Task: estimate the SevenNet-0 (machine-learned potential) result for Ti$_{3}$CrMo$_{2}$N$_{6}$ [P$\bar{6}$, No. 174] (+1.5% biaxial strain parallel to (0001), zero out-of-plane strain).
Answer: energy relative to the unstrained cell 6.503 meV/atom and mean in-plane stress, positive in tension 6.398 GPa

Task: estimate the SevenNet-l3i5 (machine-learned potential) result for Li2VSe2 [P-4m2].
Answer: lowest optical phonon at the zone centre (negative if imaginary) 89.71 cm⁻¹

Q: What does PET-OMAD-S (machine-learned potential) give for pyrochlore La2Ti2O7 [Fd-3m] (+1.5% uniaxial strain along [110])?
A: The energy relative to the unstrained cell is 1.461 meV/atom and the uniaxial stress, positive in tension is 2.312 GPa.

Task: estimate the DFT (PBE) result for Zn$_{2}$Ga$_{2}$O$_{5}$ [P6$_{3}$/mmc, No. 194].
Answer: computed smallest direct gap 1.131 eV